First-principles data

α-MoTe2, Na_Mo center; r2SCAN+rVV10 (remark: this charge state isn't settled); minimum Na–Te interatomic distance in charge state 0: 2.86 angstrom; Na off-site displacement, q = 0: 0.37 angstrom; minimum Na–Te interatomic distance in charge state -1: 2.85 angstrom; Na off-site displacement, q = -1: 0.15 angstrom; minimum Na–Te interatomic distance in charge state -3: 2.87 angstrom; Na off-site displacement, q = -3: 0.08 angstrom